Ge7Si in Pmm2, -3% biaxial strain in the (100) plane | PET-MAD-S 1.6 (machine-learned potential) | lowest optical phonon at the zone centre (negative if imaginary): 76.17 cm⁻¹
AuCs in Pm-3m, cubic, -1.5% uniaxial strain along [111] | LDA | lowest optical phonon at the zone centre (negative if imaginary): 67.58 cm⁻¹
SnGeS2Se2 in Pm, monoclinic, +2.4% uniaxial strain along [001] | PBE+D3(BJ) | lowest optical phonon at the zone centre (negative if imaginary): 72.33 cm⁻¹
CdI2-type HfSe2, +3.6% shear strain between [11-20] and [0001] | rev-vdW-DF2 | lowest optical phonon at the zone centre (negative if imaginary): 99.67 cm⁻¹
Sr2TiNbO6 in P4/mmm | MACE-MPA-0 (machine-learned potential) | lowest optical phonon at the zone centre (negative if imaginary): 72.78 cm⁻¹
Hg4S3Se in P3m1, trigonal | PBE | lowest optical phonon at the zone centre (negative if imaginary): 19.59 cm⁻¹
NbMoCSi in Pmm2 | PBEsol | lowest optical phonon at the zone centre (negative if imaginary): 114.0 cm⁻¹
NbAs in I41md, tetragonal, +3% uniaxial strain along [100], other dimensions held | PBEsol | lowest optical phonon at the zone centre (negative if imaginary): 143.6 cm⁻¹
InCuBr2I2 in P2/m, monoclinic | MACE-MPA-0+D3(BJ) (machine-learned potential) | lowest optical phonon at the zone centre (negative if imaginary): -47.34 cm⁻¹
BiPd2La2 in P4/mbm, tetragonal | PBE | lowest optical phonon at the zone centre (negative if imaginary): 52.14 cm⁻¹
ThCd2 in P6/mmm | PBEsol | lowest optical phonon at the zone centre (negative if imaginary): 68.77 cm⁻¹
Pb2SeTe in P-4m2, tetragonal | PBE | lowest optical phonon at the zone centre (negative if imaginary): 15.45 cm⁻¹
PtReS4 in P2/m, monoclinic | PBE+D3(BJ) | lowest optical phonon at the zone centre (negative if imaginary): 100.0 cm⁻¹
InBSb2 in P-4m2 | PET-OMAD-S (machine-learned potential) | lowest optical phonon at the zone centre (negative if imaginary): 74.12 cm⁻¹
ZnSiN2 in P3m1, trigonal | PBE | lowest optical phonon at the zone centre (negative if imaginary): 164.1 cm⁻¹
GaInSeTe in R3m, rhombohedral, +3% biaxial strain in the (0001) plane | PBE+D3(BJ) | lowest optical phonon at the zone centre (negative if imaginary): 39.80 cm⁻¹